With rev-vdW-DF2, we obtain for adsorbed CH₂C on Si-terminated tetragonal WSi₂(112) (remark: the surface itself rearranges) a net Bader charge of the adsorbate of -1.63 e, a Δφ on adsorption at 1.24 nm² per adsorbate of -0.25 eV and a top harmonic vibrational frequency of the adsorbed species of 3062 cm^-1. With r2SCAN+rVV10, we obtain for the reaction Cl* + H* → HCl(g) (recombinative desorption) at an adatom and the nearest rest atom (N-H and Al-Cl) on otherwise H-covered AlN(0001)-2×2 with N adatoms (1.00 nm² cell) (remark: this method missed its lab check on barriers; no saddle was found) a reaction barrier of 4.96 eV. With r2SCAN+rVV10, we obtain for a single Pt adatom on Ag(111) (remark: this method missed its lab check on metal adatoms) an adatom binding energy relative to the free atom (negative = bound) of -4.042 eV. Calculations on [PtCl₃(OH)₃]2- in aqueous media (octahedral, S = 0) with ωB97M-V/SMD//B3LYP-D4 with 12 explicit outer waters yield a total IAO charge on the outer water molecules of -0.50 e.